According to PET-OMat-S (machine-learned potential), Y2Pt4MgGa intermetallic in P-3m1, #164 has a lowest optical phonon at the zone centre (negative if imaginary) of 58.64 cm⁻¹.

According to r2SCAN meta-GGA, Ta2WB6 (tantalum tungsten boride) in R-3m, #166 has a volume of 9.0 Å³ per atom.

At the DFT-LDA level, Ba2NbO4 in I4/mmm shows a formation energy of -3.37 eV per atom.

According to GW (G0W0 from HSE06), PbSiO4 in F-43m, #216 has a calculated smallest direct gap of 4.495 eV.

According to EAM (force field), Ag4Al3 intermetallic in I4mm, #107 (+2.4% isotropic strain within the (001) plane) has a volume of 17.0 Å³ per atom.

At the r²SCAN+rVV10 level, Ga4AlP2As3 in Imm2, #44 (+2.4% isotropic strain within the (010) plane) shows an onset of strong absorption (10 per μm) of 2.360 eV, a reflectance at 589 nm of 34.49 %, a refractive index at 589 nm of 3.830, an extinction coefficient at 589 nm of 0.240, a refractive index at 193 nm of 1.347 and an extinction coefficient at 193 nm of 2.749.

According to DFT (PBEsol), Zn4O3Se in I-42m, #121 (keeping the Zn4O3S lattice) has a bulk modulus of 138 GPa.

According to r2SCAN meta-GGA, Mn3Fe2Pt intermetallic in P3m1, #156 (remark: not the ground state) has a density of 9.134 g/cm³, a mean distance to the nearest neighbour of 2.668 Å, a lattice constant a of 2.743 Å, a lattice constant c of 13.16 Å and a mean distance from the Pt site to its 12 nearest neighbours of 2.722 Å.

According to PET-OMat-S (machine-learned potential), Pt2Ni3Al5 intermetallic in P2/m, #10 (-1.2% strain applied along the [001] axis) has an energy relative to the unstrained cell of 0.479 meV/atom and a uniaxial stress, positive in tension of -0.998 GPa.

At the B3PW91 level, In3AlAs2Sb2 in P-4m2, #115 (+1.2% strain applied along the [100] axis) shows a calculated smallest direct gap of 0.715 eV.

At the DFT-LDA level, CdSiP2 chalcopyrite (+1.5% isotropic strain within the (001) plane) shows a calculated band gap of 1.12 eV. Experiment gives unstrained CdSiP2 (chalcopyrite, I-42d) a band gap of 2.2 eV (298 K).

At the DFT (PBEsol) level, CsLaTe2 (cesium lanthanum telluride) in P63/mmc, #194 shows a calculated band gap of 1.56 eV.